| Crystal | Case | Theory | Remark | Alloy formation energy referenced to the corresponding WReS4 and WReSe4 sheets [meV per atom] |
|---|---|---|---|---|
| WReSe3S | 2D sheet | optB88-vdW | doubtful: the cell and its end members may not have kept one structure | 12.16 |
| WReSe2S2 | 2D sheet | PBEsol | doubtful: the cell and its end members may not have kept one structure | -3.145 |